We ran r²SCAN on K$_{4}$FeTe$_{3}$ in P2$_{1}$/m, #11 and found that its total magnetic moment per atom is 0.00 Bohr magnetons per atom.
When NaCu3Mg2Ru2O12 in Pn-3 is calculated with r²SCAN+U, the decomposition energy (negative if stable) is 5 meV atom⁻¹.
When Zn$_{5}$Co$_{2}$O$_{8}$ in R3m, #160 is calculated with r²SCAN+U, the elastic shear modulus is 37 GPa and the Young's modulus of elasticity is 103 GPa.
When AcAs in Fm-3m is calculated with r²SCAN+rVV10, the enthalpy of formation is -1.78 eV per atom.